{"compound": "α-quartz SiO2", "space_group": "#154", "system": "defect pair of carbon incorporated on the silicon sublattice and an oxygen vacancy, N↑ − N↓ equivalent to 1 μB at q = -1 and 0 μB at q = -2", "method": "HISS", "remark": "it has rearranged away from the named sites; such values missed their lab check", "E_rel (q = -1, from the q = -2 geometry) [eV]": 1.39, "Huang–Rhys factor S for relaxation in charge state -1 from the geometry of charge state -2": 40, "effective mode energy in charge state -1, one-dimensional -1/-2 configuration coordinate [meV]": 28, "E_rel (q = -2, from the q = -1 geometry) [eV]": 1.33, "Huang–Rhys factor S for relaxation in charge state -2 from the geometry of charge state -1": 36, "effective mode energy in charge state -2, one-dimensional -1/-2 configuration coordinate [meV]": 30}
{"compound": "β-Si3N4", "space_group": "#176", "system": "defect pair of magnesium incorporated on the silicon sublattice and titanium incorporated on the silicon sublattice, net spin moment: 0 μB for charge 0, 1 μB for charge -1, metastable defect configuration for charge -1", "method": "HSE", "remark": "from an extrapolated curve; such values missed their lab check", "E_rel (q = 0, from the q = -1 geometry) [eV]": 1.69}
{"compound": "baddeleyite-type HfO2", "system": "defect pair of carbon incorporated on the oxygen sublattice and lanthanum incorporated on the hafnium sublattice, oxygen site having 3 hafnium neighbours, mean distance 2.08 Å, excess of spin-up over spin-down worth 1 μB at charge +2 and 2 μB at charge +1, charge +1 relaxed to a metastable form", "method": "r²SCAN", "remark": "it has rearranged away from the named sites; one charge is never the lowest (negative U); a lower electronic state was found; such values missed their lab check", "E_rel (q = +2, from the q = +1 geometry) [eV]": 1.00, "Huang–Rhys factor S for relaxation in charge state +2 from the geometry of charge state +1": 29, "effective mode energy in charge state +2, one-dimensional +2/+1 configuration coordinate [meV]": 28, "E_rel (q = +1, from the q = +2 geometry) [eV]": 0.98, "Huang–Rhys factor S for relaxation in charge state +1 from the geometry of charge state +2": 28, "effective mode energy in charge state +1, one-dimensional +2/+1 configuration coordinate [meV]": 28}
{"compound": "diamond cubic Si", "system": "defect pair of an arsenic substitutional and chlorine at an interstitial site, net spin moment: 1 μB for charge +1, 0 μB for charge 0, metastable defect configuration for charge 0", "method": "DD-r2SCAN", "remark": "one charge is never the lowest (negative U); such values missed their lab check", "E_rel (q = +1, from the q = 0 geometry) [eV]": 0.31, "E_rel (q = 0, from the q = +1 geometry) [eV]": 0.20}
{"compound": "theta-Al2O3", "space_group": "#12", "system": "oxygen vacancy, oxygen site having 3 aluminum neighbours, mean distance 1.83 Å, excess of spin-up over spin-down worth 1 μB at charge +1 and 0 μB at charge 0, charge 0 relaxed to a metastable form", "method": "HSE", "remark": "one charge is never the lowest (negative U); such values missed their lab check", "E_rel (q = +1, from the q = 0 geometry) [eV]": 1.63, "Huang–Rhys factor S for relaxation in charge state +1 from the geometry of charge state 0": 31, "effective mode energy in charge state +1, one-dimensional +1/0 configuration coordinate [meV]": 46, "E_rel (q = 0, from the q = +1 geometry) [eV]": 1.56, "Huang–Rhys factor S for relaxation in charge state 0 from the geometry of charge state +1": 28, "effective mode energy in charge state 0, one-dimensional +1/0 configuration coordinate [meV]": 48}
{"compound": "cubic diamond (C)", "system": "defect pair of a carbon self-interstitial and hydrogen at an interstitial site, N↑ − N↓ equivalent to 1 μB at q = 0 and 0 μB at q = -1", "method": "HISS", "remark": "such values missed their lab check", "E_rel (q = 0, from the q = -1 geometry) [eV]": 0.06, "Huang–Rhys factor S for relaxation in charge state 0 from the geometry of charge state -1": 0.68, "effective mode energy in charge state 0, one-dimensional 0/-1 configuration coordinate [meV]": 95, "E_rel (q = -1, from the q = 0 geometry) [eV]": 0.06, "Huang–Rhys factor S for relaxation in charge state -1 from the geometry of charge state 0": 0.67, "effective mode energy in charge state -1, one-dimensional 0/-1 configuration coordinate [meV]": 94}
{"compound": "4H-SiC", "space_group": "P63mc", "system": "vacancy of Si next to interstitial F, on the hexagonal site of Si, net spin 0 μB at charge +1 and 1 μB at charge 0", "method": "DD-r2SCAN", "remark": "the same atoms are lower as another defect; the spin is unsure; such values missed their lab check", "E_rel (q = +1, from the q = 0 geometry) [eV]": 0.29, "Huang–Rhys factor S for relaxation in charge state +1 from the geometry of charge state 0": 5.8, "effective mode energy in charge state +1, one-dimensional +1/0 configuration coordinate [meV]": 40, "E_rel (q = 0, from the q = +1 geometry) [eV]": 0.39, "Huang–Rhys factor S for relaxation in charge state 0 from the geometry of charge state +1": 7.8, "effective mode energy in charge state 0, one-dimensional +1/0 configuration coordinate [meV]": 42}
{"compound": "2H-AlN", "system": "titanium incorporated on the aluminum sublattice, N↑ − N↓ equivalent to 0 μB at q = +1 and 1 μB at q = 0", "method": "HISS", "remark": "such values missed their lab check", "E_rel (q = +1, from the q = 0 geometry) [eV]": 0.96, "Huang–Rhys factor S for relaxation in charge state +1 from the geometry of charge state 0": 11, "effective mode energy in charge state +1, one-dimensional +1/0 configuration coordinate [meV]": 81, "E_rel (q = 0, from the q = +1 geometry) [eV]": 0.96, "Huang–Rhys factor S for relaxation in charge state 0 from the geometry of charge state +1": 12, "effective mode energy in charge state 0, one-dimensional +1/0 configuration coordinate [meV]": 75}
{"compound": "monoclinic ZrO2", "space_group": "#14", "system": "zinc incorporated on the zirconium sublattice, N↑ − N↓ equivalent to 1 μB at q = -1 and 0 μB at q = -2", "method": "HSE", "remark": "one charge is never the lowest (negative U); from an extrapolated curve; such values missed their lab check", "E_rel (q = -1, from the q = -2 geometry) [eV]": 1.09, "Huang–Rhys factor S for relaxation in charge state -1 from the geometry of charge state -2": 30}